Calculated properties

* reaction Ir(EtCp)(chd)* + O* → Ir(cyclo[CH2CHCHCHCHCH])(EtCp)* + OH* on Ir(111) precovered with 7.4 O per nm², 1.61 nm² cell, chd: 1,3-cyclohexadiene: rev-vdW-DF2 (remark: this method missed its lab check on clean surfaces' barriers; the barrier may be too high, as the path starts above the reactants' lowest state; it binds differently on the clean surface; the clean surface's cell may differ in width) transition-state destabilisation relative to the clean surface, both energies referenced to the gas (positive = less stable) 0.39 eV
* surface reaction MoO₂Cl₂(ads) + Si(ads) → MoO₂Cl(ads) + SiCl(ads) on Mo(110) bearing 10.7 preadsorbed Si per nm², periodic surface cell of 1.12 square nanometres: rev-vdW-DF2 (remark: this method missed its lab check on clean surfaces' barriers; the surface itself rearranges; the clean surface's value is doubtful) transition-state destabilisation relative to the clean surface, both energies referenced to the gas (positive = less stable) 2.69 eV
* reaction Cu(hfac)2* → Cu(CF3C(O)CC(CF3)O)(hfac)* + H* on Al-terminated θ-CuAl2(001) precovered with 3.8 CH3 per nm², 1.83 nm² cell, hfac: hexafluoroacetylacetonate: r2SCAN+rVV10//rev-vdW-DF2 (remark: the same calculation in rev-vdW-DF2 missed its lab check on clean surfaces' barriers; the surface itself rearranges; the search may have missed a lower arrangement of the layer; it binds differently on the clean surface) transition-state destabilisation relative to the clean surface, both energies referenced to the gas (positive = less stable) 0.27 eV
* the reaction Rh(CO)* → Rh* + CO* on Rh(111) precovered with 9.9 AlCl per nm², 1.01 nm² cell: optB88-vdW//rev-vdW-DF2 (remark: the same calculation in rev-vdW-DF2 missed its lab check on clean surfaces' barriers) transition-state destabilisation relative to the clean surface, both energies referenced to the gas (positive = less stable) 1.06 eV
* surface reaction N₂H₄(ads) → 2 NH₂(ads) on Ru(0001) with 1.9 preadsorbed Cp ligands per nm², periodic surface cell of 1.59 square nanometres: r2SCAN+rVV10//rev-vdW-DF2 (remark: the same calculation in rev-vdW-DF2 missed its lab check on clean surfaces' barriers; the clean surface's cell may differ in width) transition-state destabilisation relative to the clean surface, both energies referenced to the gas (positive = less stable) 0.47 eV
* the reaction AlH3(N(CH3)3)* → AlH2(N(CH3)3)* + H* on Al/Ni-terminated NiAl(110) precovered with 1.8 (Cp) per nm², 1.64 nm² cell: r2SCAN+rVV10//rev-vdW-DF2 (remark: the same calculation in rev-vdW-DF2 missed its lab check on clean surfaces' barriers; the clean surface's cell may differ in width) transition-state destabilisation relative to the clean surface, both energies referenced to the gas (positive = less stable) 0.28 eV
* elementary step Si₂H₆* → SiH₃SiH₂* + H* on the Si termination of C54-TiSi₂(111) at 8.8 nm⁻² Si precoverage, periodic surface cell of 1.36 square nanometres: rev-vdW-DF2 (remark: this method missed its lab check on clean surfaces' barriers; it binds differently on the clean surface) transition-state destabilisation relative to the clean surface, both energies referenced to the gas (positive = less stable) 0.98 eV